With OFR2, we obtain for Al3AuCa3Si2 (space group P-62m) a formation energy of -0.58 eV atom⁻¹.

Calculations on Ca2PbSnO6 (space group P21/c) with HSE yield a V/N of 12.9 Å³/atom.

With GGA-PBEsol, we obtain for Al2As6GaIn3 (space group Pmm2) a V/N of 25.4 Å³/atom.

Calculations on Ag2GaSc (space group P4/mmm) with rev-vdW-DF2 yield a V/N of 18.8 Å³/atom.

Calculations on O8SrV2Zr (space group P-3m1) with r2SCAN0 yield a V/N of 15.4 Å³/atom.

Calculations on ZrAg2Au (space group I4/mmm) with MACE-MPA-0 (machine-learned potential) yield a formation energy of -0.16 eV atom⁻¹.

Calculations on C5Mo2Si2Ti (space group R3m) ((0001) plane strained biaxially by +2%, remaining dimensions unchanged) with GGA-PBEsol yield a computed energy gap of 0.00 eV.

With HSE12s, we obtain for Ni2Sc2Si (space group Immm) a Debye temperature Θ_D from the average sound velocity of 400.7 K.